Ba₂HfS₅ in P2, no. 3 was studied in r2SCAN, where its average volume per atom equals 27.5 Å³/atom. Within r2SCAN, Ac2CuO4 in I4/mmm is found to have an average volume per atom of 14.6 Å³/atom. Ba₃Be₂Si₃Zn in P-62m, no. 189 was studied in r2SCAN, where its average volume per atom equals 25.0 Å³/atom. Within r2SCAN, gadolinium titanium niobate in Pna2₁, no. 33 is found to have an average volume per atom of 12.0 Å³/atom.